crystal; method; remark; reaction energy from total electronic energies [eV]; free energy of reaction, ΔGr, at 200 °C and a partial pressure of 1 bar for each gas [eV]; free energy of reaction, ΔGr, at 300 °C and a partial pressure of 1 bar for each gas [eV]; free energy of reaction, ΔGr, at 400 °C and a partial pressure of 1 bar for each gas [eV]
reaction MoBr4(g) + 1/2 Si2H6(g) → Mo(s) + SiBr4(g) + 3/2 H2(g); r2SCAN+rVV10//rev-vdW-DF2; this method missed its lab check, putting depositions too far uphill; -1.97; -2.28; -2.33; -2.39